Calculated properties

## zeta-vanadia, (201) surface plane
DFT-r2SCAN results
surface energy: 0.2 J/m2